formula & space group & functional & result \\
\hline
C$_{29}$H$_{29}$NO$_8$S$_2$ & P1, no. 1 & r2SCAN+rVV10 & electron mass (at 25° from [1−1−1]) 17 m_e \\
Pr$_2$NF$_3$ & C2/m, no. 12 & r2SCAN meta-GGA & electron mass (along b) 2.1 m_e; electron mass (at 6° from c) 2.2 m_e; electron mass (at 6° from the normal to the bc plane) 3.9 m_e \\
CH6N2O3 & Pbcn & r2SCAN+rVV10 & electron mass (along c) 1.1 m_e; electron mass (along a) 1.7 m_e \\
C$_{12}$H$_{14}$Cl$_2$N$_2$Pd & P$\bar{1}$, no. 2 & r2SCAN+rVV10 & electron mass (at 6° from [01−1]) 12 m_e; electron mass (at 26° from [1−1−1]) 50 m_e \\
ferrous pyrophosphate & C2/m, no. 12 & r2SCAN+U & electron mass (at 18° from the normal to the bc plane) 12 m_e; electron mass (along b) 23 m_e; electron mass (at 18° from c) 31 m_e \\
Na$_3$Ni$_2$ScO$_6$ & C2/m, no. 12 & r2SCAN+U & electron mass (along b) 1.8 m_e; electron mass (at 7° from the normal to the ab plane) 3.8 m_e \\
TlGeSbO4 & P21/m & r2SCAN+rVV10 & electron mass (at 4° from the normal to the bc plane) 0.50 m_e; electron mass (along b) 0.87 m_e; electron mass (at 4° from c) 2.6 m_e \\
C10H9BrRu & P21/m & r2SCAN+rVV10 & electron mass (along c) 0.91 m_e; electron mass (along b) 4.2 m_e; electron mass (normal to the bc plane) 18 m_e \\